Simulation summary

Within r2SCAN, BaOs2O6 in I4122 is found to have a ΔEf of -1.62 eV per atom. cubic CoFe₄Zr in F4̄3m was studied in r2SCAN, where its theoretical density equals 7.72 g/cm3, its energy above the lowest-energy combination of other phases equals 143 meV per atom, its E_coh equals 4.89 eV per atom and its DOS(EF) equals 0.84 per eV per atom. PrBi2O4I in P4/mmm was studied in HSE06 (remark: 4f levels left out), where its theoretical minimum direct band gap equals 2.55 eV. Within mBJ, CsBaTa2S6 in Cm is found to have a theoretical TB-mBJ bandgap of 0.21 eV. cubic FeCu₄NaO₈ in F4̄3m was studied in r2SCAN, where its ΔEf equals -0.92 eV per atom. Within HSEsol, monoclinic Mg₃AgLuS₅ in Cm is found to have a theoretical energy band gap of 2.83 eV. Within PBE, orthorhombic Cs₂ZrO₃ (cesium metazirconate) in Cmcm is found to have a theoretical density of 5.01 g/cm3, an energy above the lowest-energy combination of other phases of -71 meV per atom and an E_coh of 5.26 eV per atom. In experiments on it, the density is 5.2 g/cm³ (orthorhombic, theoretical (X-ray) density). Within r2SCAN+U, orthorhombic YBO₃ (yttrium orthoborate) in Pnma is found to have a ΔEf of -3.42 eV per atom.